{"formula": "In2S3", "sg": "R-3c", "case": "(0001) surface, 11.7 Å film", "xc": "DFT-PBEsol", "theoretical smallest valence-to-conduction band gap at the same k-point [eV]": 0.862, "experimental value": "bulk In2S3 (β, I41/amd): smallest direct gap 2.0 eV (300 K, optical)"}
{"formula": "diamond-cubic Ge", "case": "(111) surface plane, 13.3 Å film, hydrogen-capped", "xc": "DFT-HSE06", "theoretical smallest valence-to-conduction band gap at the same k-point [eV]": 0.913}
{"formula": "wurtzite InN", "case": "(11-20) surface plane, 5.3 Å film", "xc": "DFT-HSE06", "theoretical smallest valence-to-conduction band gap at the same k-point [eV]": 1.293, "experimental value": "bulk InN (wurtzite, P63mc): band gap 0.7 eV (298 K, approximate)"}
{"formula": "CdSb", "sg": "#61", "case": "(010) surface plane, 4.1 Å film", "xc": "DFT-PBEsol", "theoretical smallest valence-to-conduction band gap at the same k-point [eV]": 1.208}